Formula  Space group  Theory  Remark  Result
Cs2MgC2O6  R-3m, rhombohedral  GGA-PBEsol  doubtful: it relaxed to a cell whose proportions differ from the given one's by over 8%  elastic Debye temperature θ_D 271.5 K
W2Nb  Cmcm, orthorhombic  TASK  -  density of states N(E) averaged over approximately E_F ± 0.2 eV 0.381 states/eV per atom
AgNi2Ga  P4/mmm, tetragonal  MACE-MPA-0 (machine-learned potential)  -  arithmetic mean of the Voigt and Reuss shear moduli 56.01 GPa; Young's modulus (Voigt–Reuss–Hill average) 149.2 GPa; elastic tensor component C11 206.4 GPa; elastic tensor component C12 92.78 GPa; elastic tensor component C13 138.5 GPa; elastic tensor component C33 185.8 GPa
MgAlInS4  P222, orthorhombic  HSE  doubtful: it includes the strain energy of another functional's geometry  E_mix (ref. MgIn2S4 and MgAl2S4, both P-42m) -4.282 meV per atom